Calculated properties

Within r2SCAN meta-GGA, AsNiZn (001) (P4/nmm, #129) (16.6 Å thick layer) is found to have a density of states within about 0.2 eV of the Fermi level of 0.521 states/eV per atom.
Au$_{4}$Cu$_{3}$ (I4/mmm, #139) was studied in HSE06 hybrid DFT, where its density of states within about 0.2 eV of the Fermi level equals 0.236 states/eV per atom.
The (110) surface of YHf4Ru5 (P4/mmm) (6.9 Å film) was studied in DFT (PBEsol), where its density of states within about 0.2 eV of the Fermi level equals 0.910 states/eV per atom.
The (10-10) surface of Mg3Y3AuCu2 (P-62m) (6.4 Å film) was studied in v2-sregTM, where its density of states within about 0.2 eV of the Fermi level equals 1.035 states/eV per atom.
MnNbRuTi (110) (F$\bar{4}$3m, #216) (8.6 Å thick layer) was studied in HISS (remark: doubtful: a missing or small moment may come from starting with too little spin, or none), where its density of states within about 0.2 eV of the Fermi level equals 0.320 states/eV per atom.
Within DFT (PBEsol), NbRu$_{3}$ (100) (I4/mmm, #139) (7.7 Å thick layer) is found to have a density of states within about 0.2 eV of the Fermi level of 1.155 states/eV per atom.
A thin film exposing the (100) face of Mg$_{2}$Ru$_{2}$Sn (roughly 10 angstroms thick, using the ordered phase's crystallographic axes, outermost magnesium atoms replaced by cadmium) was studied in DFT (PBEsol), where its density of states within about 0.2 eV of the Fermi level equals 0.847 states/eV per atom, its spin polarisation near the Fermi level equals -8.82 % and its largest spin moment on one atom equals 0.270 μB.
Within r2SCAN+rVV10, Co$_{2}$Fe$_{2}$NiPt (P$\bar{3}$m1, #164) is found to have a density of states within about 0.2 eV of the Fermi level of 0.517 states/eV per atom, a spin polarisation near the Fermi level of -49.73 % and a largest spin moment on one atom of 3.137 μB.
Within r2SCAN meta-GGA, CSZr$_{2}$ MAX phase (11$\bar{2}$0) (8.5 Å thick layer) is found to have a density of states within about 0.2 eV of the Fermi level of 0.481 states/eV per atom.
Within LDA (VWN), Pt$_{3}$Tm (Pm$\bar{3}$m, #221) is found to have a density of states within about 0.2 eV of the Fermi level of 4.229 states/eV per atom, a mean Fermi velocity of 0.858 10⁵ m/s, a spin polarisation near the Fermi level of -81.99 % and a largest spin moment on one atom of 1.627 μB.
A thin film exposing the (10$\bar{1}$0) face of AlMg$_{3}$Y$_{3}$Zn$_{2}$ (with a thickness of about 13 Å, orientation given in the ordered crystal's own axes) was studied in optB88-vdW, where its density of states within about 0.2 eV of the Fermi level equals 0.848 states/eV per atom.
Ba$_{4}$Mg$_{3}$ (I4/mmm, #139) was studied in DFT-LDA, where its density of states within about 0.2 eV of the Fermi level equals 0.766 states/eV per atom.